Computed values

At the DFT-HSE06 level, AgAlSnS4 (Imma) shows a calculated min. direct gap of 1.46 eV, a calculated band gap in the presence of spin-orbit coupling of 1.41 eV and a calculated lowest direct energy gap with spin–orbit effects of 1.44 eV.
At the DFT-HSE06 level, C5H12BrNO (P21/m, monoclinic) shows a calculated min. direct gap of 6.36 eV, a calculated band gap in the presence of spin-orbit coupling of 6.18 eV and a calculated lowest direct energy gap with spin–orbit effects of 6.26 eV.
According to DFT-r2SCAN, EuI3O9 (P21/c) has a calculated min. direct gap of 0.41 eV and a calculated band gap in the presence of spin-orbit coupling of 0.42 eV.
At the DFT-HSE06 level, Li2Cu4S3 (C2/m, monoclinic) shows a calculated min. direct gap of 0.95 eV and a calculated band gap in the presence of spin-orbit coupling of 0.95 eV.
According to DFT-HSE06, Cs2NbNiS4 (Fddd, orthorhombic) has a calculated min. direct gap of 2.58 eV.
At the DFT-HSE06 level, Cs2Ca2NpO6 (C2/m, monoclinic) shows a calculated min. direct gap of 4.25 eV.
At the DFT-HSE06 level, C10H10Br2CdN2 (Pnnm, orthorhombic) shows a calculated min. direct gap of 4.41 eV and a calculated band gap in the presence of spin-orbit coupling of 3.96 eV.
At the r2SCAN+rVV10 level, Cs2NaPmCl6 (Fm-3m, cubic) (remark: 4f levels left out) shows a calculated min. direct gap of 5.48 eV.
According to DFT-HSE06, Rb2OsCl5F (I4mm, tetragonal) has a calculated min. direct gap of 1.88 eV.
According to DFT-HSE06, CaGd2O4 (Cmcm, orthorhombic) has a calculated min. direct gap of 4.55 eV.
According to DFT-HSE06, Ba2InO3I (P4/nmm, tetragonal) has a calculated min. direct gap of 2.97 eV, a calculated band gap in the presence of spin-orbit coupling of 2.61 eV and a calculated lowest direct energy gap with spin–orbit effects of 2.61 eV.
According to DFT-HSE06, Rb2MnCl2F4 (I4/mmm, tetragonal) has a calculated min. direct gap of 3.35 eV.